Simulation summary

At the hybrid DFT (HSE06) level, an Y substitutional on La in AlGa4Cu3La2 [P-4m2] (substitution level 1/8) shows a density of states within about 0.4 eV of the Fermi level of 0.365 states/eV per atom.